With r2SCAN+U, we obtain for a (110) slab of tetragonal CrGeWO<sub>6</sub> (P4<sub>2</sub>nm) (top layer 3 O, then Cr<sub>2</sub>Ge<sub>2</sub>W<sub>2</sub>O<sub>6</sub>) a vertical relaxation of surface oxygen (negative towards the centre of the slab) of 0.04 Å.